intermetallic Zr5Ru4Cu (P4/mmm, no. 123) by PET-OMAD-S (machine-learned potential) → formation energy -0.52 eV/atom
Ba2PbF6 (Immm), (100) surface, 6.4 Å film by DFT (r2SCAN) → ionization energy 5.91 eV
intermetallic Ti2CuNiAl10 (Pm, no. 6) by DFT-PBEsol → density of states within about 0.4 eV of the Fermi level 0.592 states/eV per atom, energy of mixing from TiCuAl5 and TiNiAl5 in the R3m structure 1.964 meV/atom
intermetallic FeCo6Pd (P3m1, no. 156) by DFT (r2SCAN) → volume 11.5 Å³/atom
lanthanum gold zinc silicide La2AuZnSi2 (P-6m2, no. 187) by DFT (r2SCAN) → volume 23.2 Å³/atom
Au4Ag3 (Immm), (010) surface, 10.2 Å film by hybrid DFT (HSE06) → work function 4.53 eV
zirconium titanium niobium nitride ZrTi4NbN6 (P3m1, no. 156), neutral Zr-on-Ti antisite (site 1 of 4), supercell of 48 atoms by hybrid DFT (HSE06) (remark: doubtful: the cells may differ in a second way, such as a distortion that only some of them made, so their differences needn't come from the stated change) → density of states within about 0.4 eV of the Fermi level 0.317 states/eV per atom
Mo2SSe2Te, atomically thin sheet by hybrid DFT (HSE06) (remark: doubtful) → ionization energy 5.30 eV
ZrCuGeAs (P4/nmm, no. 129) by DFT (r2SCAN) → volume 16.6 Å³/atom
β-Li3TaO4 (C2/c, no. 15), Sn-for-Ta substitution, site fraction 1/4 by r2SCAN+D3(BJ)-ATM → net spin moment of the cell 1 μB, largest spin moment on one atom 0.352 μB
Hf4TiS10 (P-3m1), Sb substituting for Ti, 1 in 4 by TM (remark: doubtful: the moment doesn't fit the electron count, so bands are partly filled on this k-mesh) → net spin moment of the cell 0.778 μB, largest spin moment on one atom 0.114 μB
iron oxide Fe3O4 (Amm2, no. 38), B-for-O substitution (site 2 of 3), site fraction 1/24 by hybrid DFT (HSE06) (remark: doubtful: it includes the strain energy of another functional's geometry) → substitution energy 6.37 eV
L21 MnCo2Ge, Sb-for-Ge substitution, site fraction 1/8 by PBEsol+DMFT → largest lasting moment of a d shell in the paramagnet 3.444 μB, largest instantaneous moment of a d shell 3.614 μB
yttrium scandium gallium nitride Y3Sc2GaN6 (Cm, no. 8) by HSE03 → computed widest gap near the Fermi level 1.493 eV, computed gap between filled and empty levels 1.493 eV
B2NP (P-4m2) by BEEF-vdW (remark: without LO-TO splitting) → highest zone-center phonon frequency 965 cm-1
intermetallic MnFe2Co2 (C2/m, no. 12) by N12 (remark: doubtful) → computed band gap 0.00 eV
intermetallic Y5IrZn4 (P4/mmm, no. 123) by DFT-PBEsol → formation energy -0.45 eV/atom
intermetallic ScPt5Zn4 (P4/mmm, no. 123), (110) slab, thickness t = 4.1 Å by vdW-DF-C09 → density of states within about 0.2 eV of the Fermi level 0.426 states/eV per atom
Cu2CdGeTe4 (I-42m) by r2SCAN0 (remark: doubtful) → computed widest gap near the Fermi level 1.410 eV
YPo (Fm-3m), Bi substituting for Po, 6.25% Bi by DFT (r2SCAN) → density of states within about 0.4 eV of the Fermi level 0.653 states/eV per atom
Sc4GeTe3 (Cmmm, no. 65), As-for-Ge substitution, site fraction 1/4 by MACE-MPA-0 (machine-learned potential) → substitution energy -0.90 eV
KAsSeO6 (P312, no. 149), (11-20) slab, thickness t = 4.8 Å by DFT-PBEsol → ionization energy 6.76 eV
fcc Fe (Fm-3m, no. 225), substitutional Sb, site fraction 1/27 by DFT-PBEsol (remark: doubtful) → substitution energy 0.35 eV
lanthanum gallium telluride La2GaTe (Cmcm, no. 63), (001) slab, thickness t = 17.4 Å by DFT (r2SCAN) → density of states within about 0.2 eV of the Fermi level 0.696 states/eV per atom
RuN2 (Pnnm), (001) surface, 4.0 Å film by WC → work function 3.69 eV
intermetallic Rh3Pt (P6_3/mmc, no. 194), neutral Rh vacancy defect, platinum-rich, 24 atoms/cell by r2SCAN+SOC (remark: doubtful: it includes the strain energy of another functional's geometry) → formation energy 1.05 eV
indium bismuth sulfide InBiS (C2/m, no. 12) by PET-OMat-S+D3(BJ) (machine-learned potential) → volume 28.7 Å³/atom
intermetallic BaPd2Zn2 (Fmmm, no. 69) by DFT-PBEsol → density of states within about 0.4 eV of the Fermi level 0.397 states/eV per atom, Poisson's ratio (Hill average) 0.388, longitudinal speed of sound in a polycrystal 3.252 km/s, transverse speed of sound in a polycrystal 1.392 km/s, elastic Debye temperature 172.2 K
BaAg2BSe4 (I-42m, no. 121), (100) slab, thickness t = 6.8 Å by DFT-PBEsol → surface energy 0.43 J/m2
Fe2PtPdGaSi (P4mm, no. 99) by DFT-PBEsol → net magnetic moment 0.73 μB/atom
Hf2Nb2CN2 (Imm2, no. 44) by DFT (r2SCAN) → density of states within about 0.4 eV of the Fermi level 0.391 states/eV per atom
CoCu3Al5 (I-4m2), (100) surface, 6.0 Å film by DFT (r2SCAN) (remark: doubtful) → work function 4.29 eV